DFT results

We ran hybrid DFT (HSE06) on TiWCr2N2 (P4mm) (remark: doubtful: it includes the strain energy of another functional's geometry) and found that its E_form is -0.36 eV per atom. We ran vdW-DF-C09 on Cs2CaZn2Se4 (C2/m, No. 12) and found that its E_form is -1.34 eV per atom.